Computed values

Formula; Symmetry; Case; Method; Remark; Result
LaSrSb2As2; Amm2; -; TM; doubtful; near-Fermi-level density of states (DOS, window half-width ≈ 0.2 eV) 0.336 states/eV per atom
Hf-Cu-Al compound HfCu2Al; P63/mmc; in the unit cell of TiCu2Al; DFT (PBEsol); -; near-Fermi-level density of states (DOS, window half-width ≈ 0.2 eV) 0.293 states/eV per atom
IrPtAl2; P4/mmm; -; DFT (PBEsol); -; "near-Fermi-level density of states (DOS, window half-width ≈ 0.2 eV) 0.207 states/eV per atom; ⟨vF⟩ 10.18 10⁵ m/s; GH 104.5 GPa; Hill-averaged Young's modulus 271.6 GPa; C11 344.9 GPa; C12 171.5 GPa"
TiGaSi (titanium gallium silicide); Cmcm; +2.4% biaxial strain in (001), no Poisson relaxation; hybrid DFT (HSE06); -; "near-Fermi-level density of states (DOS, window half-width ≈ 0.2 eV) 0.360 states/eV per atom; strain energy Es 14.93 meV per atom; ⟨σ∥⟩ (tension positive) 6.410 GPa"